Computed values

MACE-MPA-0 (machine-learned potential) run on GeSi2N4 (space group Imma), +3.38% [010]/[001] shear strain finished: energy relative to the unstrained structure = 10.12 meV/atom, shear stress = 10.60 GPa
DFT-PBEsol run on BaSnTe2 (space group R-3m) finished: lowest q = 0 optical phonon frequency ν_opt (minus sign if imaginary) = 53.88 cm^-1
PET-MAD-S 1.6 (machine-learned potential) run on Y2GaInN4 (space group I-4m2) finished: lowest q = 0 optical phonon frequency ν_opt (minus sign if imaginary) = -208.6 cm^-1
DFT-PBE run on cubic scandium(III) nitride finished: a-axis lattice constant = 4.518 angstrom, ρ = 4.247 g/cm³, average nearest-neighbor distance = 2.259 angstrom, d_min(Sc–any atom) = 2.259 angstrom; vs expt.: a = 4.505 Å (NaCl type), density = 4.21 g/cm³ (cubic, theoretical density)
DFT-PBE run on WS2, sheet, +1% biaxial strain in its plane finished: conduction band minimum below the vacuum level = 4.1 eV
SevenNet-0+D3(BJ) (machine-learned potential) run on zirconium(IV) selenide (space group P42/nmc) finished: volume = 23 Å³/atom
DFT-PBEsol run on MgInAlO4 (space group R3m) finished: volume = 11 Å³/atom
Stillinger-Weber (force field) run on Hg3SeTe2 (space group P3m1) finished: volume = 32 Å³/atom
WC run on NdPd2Si2 (space group I4/mmm), (001) plane strained biaxially by +2.4% finished: magnetization M = 0.7 μB/atom
MACE-MPA-0 (machine-learned potential) run on Sn2ZrNbO6 (space group R3m) finished: Voigt–Reuss–Hill shear modulus = 25.54 GPa, Hill-averaged Young's modulus = 70.25 GPa, elastic constant C11 = 160.5 GPa, elastic constant C12 = 91.40 GPa, elastic constant C13 = 63.12 GPa, elastic constant C33 = 114.0 GPa
DFT-r2SCAN run on MgZnAsCl (space group P3m1), external pressure of 1.5 GPa finished: volume = 23 Å³/atom
DFT-r2SCAN run on Pb2ZrNbO6 (space group P4/mmm), external pressure of 12 GPa finished: volume = 13 Å³/atom
DFT (LDA) run on CdZn2O3 (space group P3m1) finished: bulk modulus K = 140 GPa
DFT-r2SCAN run on rock-salt silver monochloride, at the lattice parameters of NaCl finished: average nearest-neighbor distance = 2.793 angstrom, average Ag-site bond length (6 nearest neighbors) = 2.793 angstrom
HSE03 run on orthorhombic perovskite sodium magnesium trifluoride, [100] axis strained uniaxially by +1.5% finished: calculated smallest direct gap = 8.919 eV
DFT-PBEsol run on strontium disilicide (space group R-3m) (remark: without LO-TO splitting) finished: highest optical phonon frequency at Γ = 402 cm^-1